{"formula": "hexagonal ordered Si0.5Ge0.5", "sg": "P6_3/mmc", "xc": "revPBE", "remark": "doubtful: it includes the strain energy of another functional's geometry", "formation enthalpy [eV atom⁻¹]": 0.37}